First-principles data

Task: estimate the r²SCAN+rVV10 result for F-substituted SrO-terminated tetragonal SrTiO3(001), initially bare, with 7.4 O per nm² each swapped for 2 F (1.21 nm² supercell) (remark: a rebuilt layer, which a real surface needn't reach).
Answer: E_v of the slab's upper half relative to E_vac -6.50 eV and vacuum-referenced CBM projected on the upper half of the slab -3.90 eV

Task: estimate the r²SCAN+rVV10 result for I/Si(111), coverage 11.7 I nm⁻², adsorbed on the clean 2×2 adatom/rest-atom reconstruction (1.53 nm² supercell) (remark: a rebuilt layer, which a real surface needn't reach; this method missed its lab check on level shifts).
Answer: E_v of the slab's upper half relative to E_vac -5.82 eV and vacuum-referenced CBM projected on the upper half of the slab -5.04 eV